First-principles data

crystal & space group & system & method & result \\
\hline
TiNbSn4 & I4/mcm & Mo(Nb) center, 1 in every 4 substituted & r²SCAN & density of states N(E) averaged over approximately E_F ± 0.4 eV 0.532 states/eV per atom \\
Ti6C5O & C2/m & (010) face, thickness t = 13.6 Å & LDA & workfunction 4.01 eV \\